Computed values

Within HSE, Zr6AgIn (Pm-3, no. 200) is found to have a density of states within about 0.2 eV of the Fermi level of 0.792 states/eV per atom, a shear modulus (Hill average) of 57.21 GPa, a Young's modulus (Hill average) of 144.1 GPa, an elastic constant C11 of 201.4 GPa, an elastic constant C12 of 49.31 GPa and an elastic constant C44 of 47.22 GPa.
Fr2Au6SeS3 (Cm, no. 8) was studied in GGA-PBEsol, where its mean distance from Se to its 3 nearest neighbours equals 2.441 Å and its mean distance from S to its 3 nearest neighbours equals 2.319 Å.
In4P3Sb (R3m, no. 160) was studied in r²SCAN, where its formation energy equals -0.30 eV per atom.
Bi3AlSe6 (R3m, no. 160) was studied in r2SCAN+D3(BJ)+SOC, where its formation energy equals -0.44 eV per atom.
VP (I4_1md, no. 109) was studied in HSE (remark: without LO-TO splitting), where its highest zone-center phonon equals 427 cm⁻¹.
Within LDA, Cd4SSe2Te (P-4m2, no. 115) is found to have a computed band gap of 0.32 eV.
Within HSE, La4Mg3Ga (R-3m, no. 166) (at 3 GPa) is found to have a density of states within about 0.2 eV of the Fermi level of 0.808 states/eV per atom.
Within r²SCAN, Na2Ag2TiSe4 (C222) is found to have an electron effective mass of 1.25 electron masses.